Computed values

monoclinic HfNbNiSi2 [#12] by GGA-PBEsol → formation energy -0.86 eV/atom
B5N4As [Imm2] by AM05 → density of states within about 0.4 eV of the Fermi level 0.036 states/eV per atom
monoclinic HfSnS2Te2 [#8], neutral Sn vacancy (next to 2 S and 4 Te), 36-atom cell, from the pure elements by SCAN+rVV10 (remark: doubtful: it includes the strain energy of another functional's geometry) → formation energy 1.81 eV
Hg2Sb2O7 [Fd-3m], neutral O vacancy (4-fold site), 44-atom cell, from the pure elements by r²SCAN+D3(BJ)-ATM → formation energy 2.11 eV